At the vdW-DF3-opt1 level, Ti8MoWIr6 (#139) shows a mean atomic volume of 14.9 Å³/atom.